Calculated properties

Task: estimate the CCSD(T)//ωB97X-D3(BJ) result for the gas-phase dissociation Mo(SiH3)F5 → Mo(SiH3)F4 + F (remark: not checked against measurements; some of this molecule's thresholds have a large triples correction).
Answer: BDE at 0 K 3.51 eV

Q: What does r2SCAN-D4//ωB97X-D3(BJ) give for the gas-phase dissociation Hf(OMe)4(OMe2) → Hf(OMe)3(OMe2) + OCH3 (remark: not checked against measurements)?
A: The BDE at 0 K is 4.90 eV.

Q: What does ωB97M-V//ωB97X-D3(BJ) give for the gas-phase dissociation MgPhCl → MgCl + Ph (remark: not checked against measurements)?
A: The BDE at 0 K is 3.17 eV.

Task: estimate the r2SCAN-D4//ωB97X-D3(BJ) result for the gas-phase dissociation TaCl4(Me-amd) → TaCl4 + Me-amd (Me-amd: N,N'-dimethylacetamidinato) (remark: not checked against measurements).
Answer: BDE at 0 K 3.94 eV

Task: estimate the CCSD(T)//ωB97X-D3(BJ) result for the gas-phase dissociation MgCl(OtBu) → Mg(OtBu) + Cl (remark: not checked against measurements).
Answer: BDE at 0 K 4.79 eV

Q: What does PBE0-D3(BJ)//ωB97X-D3(BJ) give for the gas-phase dissociation TiH(vinyl)3 → Ti(vinyl)3 + H (remark: not checked against measurements)?
A: The BDE at 0 K is 2.39 eV.

Task: estimate the ωB97M-V//ωB97X-D3(BJ) result for the gas-phase dissociation YCp2(SH) → YCp2 + SH (remark: not checked against measurements).
Answer: BDE at 0 K 4.34 eV

Task: estimate the CCSD(T)//ωB97X-D3(BJ) result for vapor-phase MnBr(CO)3 splitting into neutral MnBr(CO)2 and CO fragments (remark: not checked against measurements; some of this molecule's thresholds have a large triples correction).
Answer: BDE at 0 K 1.23 eV

Task: estimate the r2SCAN-D4//ωB97X-D3(BJ) result for the gas-phase dissociation Co(NH2)(iPr-amd) → Co(NH2) + iPr-amd (iPr-amd: N,N'-diisopropylacetamidinato) (remark: not checked against measurements).
Answer: BDE at 0 K 3.88 eV

Task: estimate the CCSD(T)//ωB97X-D3(BJ) result for the gas-phase dissociation Sc(iPr)Cl2 → Sc(iPr)Cl + Cl (remark: not checked against measurements).
Answer: BDE at 0 K 5.44 eV

Q: What does CCSD(T)//ωB97X-D3(BJ) give for the gas-phase dissociation SeMe(NiPr2) → Se(NiPr2) + CH3 (remark: not checked against measurements)?
A: The BDE at 0 K is 2.13 eV.

Task: estimate the r2SCAN-D4//ωB97X-D3(BJ) result for the gas-phase dissociation TeH(hmds) → Te(hmds) + H (hmds: bis(trimethylsilyl)amido) (remark: not checked against measurements).
Answer: BDE at 0 K 2.48 eV

Task: estimate the ωB97M-V//ωB97X-D3(BJ) result for the gas-phase dissociation Mg(OH)(dmap) → Mg(OH) + dmap (dmap: 1-dimethylamino-2-propoxo) (remark: not checked against measurements).
Answer: BDE at 0 K 4.91 eV

Q: What does B2GP-PLYP-D3(BJ)//ωB97X-D3(BJ) give for the gas-phase dissociation Fe(CO)4(PMe3) → Fe(CO)3(PMe3) + CO (remark: not checked against measurements; the double hybrid and the other functionals disagree; a ground state's spin is unsure; spin-contaminated)?
A: The BDE at 0 K is 4.04 eV.

Q: What does CCSD(T)//ωB97X-D3(BJ) give for the gas-phase dissociation SbMe2(OiPr) → SbMe(OiPr) + CH3 (remark: not checked against measurements)?
A: The BDE at 0 K is 2.51 eV.

Q: What does PBE0-D3(BJ)//ωB97X-D3(BJ) give for the gas-phase dissociation ScH(iPr)2 → Sc(iPr)2 + H (remark: not checked against measurements)?
A: The BDE at 0 K is 3.14 eV.

Q: What does CCSD(T)//ωB97X-D3(BJ) give for the gas-phase dissociation Fe(CO)(NO)2 → Fe(CO)(NO) + NO (remark: not checked against measurements)?
A: The BDE at 0 K is 1.98 eV.

Task: estimate the CCSD(T)//ωB97X-D3(BJ) result for the gas-phase dissociation ScCl2(OtBu) → ScCl2 + OtBu (remark: not checked against measurements).
Answer: BDE at 0 K 5.69 eV

Task: estimate the ωB97M-V//ωB97X-D3(BJ) result for the gas-phase dissociation Co(CO)2(NO)(thf) → Co(CO)(NO)(thf) + CO (thf: tetrahydrofuran) (remark: not checked against measurements; spin-contaminated).
Answer: BDE at 0 K 0.94 eV

Q: What does PBE0-D3(BJ)//ωB97X-D3(BJ) give for the gas-phase dissociation Si(OMe)3(acac) → Si(OMe)3 + acac (acac: acetylacetonato) (remark: not checked against measurements)?
A: The BDE at 0 K is 4.21 eV.

Task: estimate the CCSD(T)//ωB97X-D3(BJ) result for vapor-phase Sn(O2CH)2 splitting into neutral Sn(O2CH) and O2CH fragments (remark: not checked against measurements).
Answer: BDE at 0 K 4.41 eV